Computed values

The (100) surface of CaMgGe3 (space group Pm-3n) was studied in r²SCAN (remark: perhaps lowered by a distortion), where its surface formation energy equals 0.43 J/m².